DD-RSH-CAM run on hexagonal lanthanum sesquioxide (P-3m1, #164), H dopant on an O site, on the 1a site with 6 La + 6 O neighbours at a mean 2.94 Å (remark: this charge state isn't settled) finished: shortest H–La separation, defect charge -1 = 2.80 Å, off-center displacement of H (charge state -1) = 0.00 Å